Computed values

| Compound | Space group | System | Theory | Remark | Result |
|---|---|---|---|---|---|
| cubic calcium fluoride (CaF2) | Fm-3m | nearest-neighbor Na_Ca–H_i pair, charge 0, atom: Ca with 8 F at 2.24 to 2.48 Å and 1 H at 2.31 Å, 2.3 Å from the defect | r²SCAN ΔSCF | such values missed their lab check, which had only other elements | Ca 2p BE shift vs. pristine crystal 0.22 eV; Ca 2p initial-state CLS vs. defect-free bulk 0.27 eV; final-state relaxation contribution to the Ca 2p BE shift from the perfect-lattice value -0.05 eV |
| alpha-GaN | - | nearest-neighbor B_Ga–Ca_Ga pair, charge -1, atom: Ca with 5 N at 2.22 to 2.89 Å, part of the defect | HSE06 ΔSCF on r²SCAN geometries | such values missed their lab check, which had only other elements | Ca 2p BE shift referenced to the calcium-on-gallium defect with charge -1 0.39 eV |
| beta-Ga2O3 | C2/m | Ca on Ga's site next to Zr on Ga's site, charge 0, on the Ga site with 6 O at 1.94 to 2.07 Å, atom: Ca with 6 O at 2.16 to 2.35 Å, part of the defect | HSE06 ΔSCF on r²SCAN geometries | such values missed their lab check, which had only other elements | Ca 2p BE shift referenced to the calcium-on-gallium defect with charge -1 0.50 eV |
| monoclinic HfO2 | P21/c | nearest-neighbor Ca_Hf–F_O pair, charge -1, on the O site with 3 Hf at 2.04 to 2.14 Å, atom: Ca with 6 O at 2.19 to 2.38 Å and 1 F at 2.24 Å, part of the defect | r²SCAN ΔSCF | such values missed their lab check, which had only other elements | Ca 2p BE shift referenced to the calcium-on-hafnium defect with charge -2 0.52 eV; initial-state term of ΔEB(Ca 2p) (reference: Ca on the Hf site, defect charge -2) 0.46 eV; final-state relaxation contribution to the Ca 2p BE shift (reference: Ca on the Hf sublattice at charge -2) 0.06 eV |